Simulation summary

1. Ga2Al4O9 in P-3c1: DD-r2SCANH with spin-orbit coupling DD-r2SCANH minimum direct gap minus fundamental gap 0.04 eV
2. GaCu2 in R3m: GGA-PBEsol K_0 141 GPa
3. V3La4SiO16 in P1: r2SCAN+U shear modulus G 41 GPa, modulus of elasticity 109 GPa
4. Th5SrSb3 in I4/mmm: r2SCAN+rVV10 theoretical density 9.53 g/cm3, signed distance to the hull of all other phases (positive above) 18 meV per atom, E_coh 5.47 eV per atom, total density of states (TDOS) at E_F 0.71 per eV per atom
5. Ca2PI in R-3m: HSE magnetic moment 0.00 Bohr magnetons per atom
6. BeZn3Se4 in I-42m, As on the Se site: r2SCAN+rVV10, against HSE06's band edges acceptor ionization energy 0.94 eV, trap depth of the deepest defect level, relative to the nearest band edge 0.94 eV, acceptor PL peak energy 1.78 eV
7. Zr3N in P6_322, (20-21) face: DFT-LDA electron work function 3.37 eV
8. SnLa2O2 in I4/mmm: r2SCAN+rVV10 K_0 59 GPa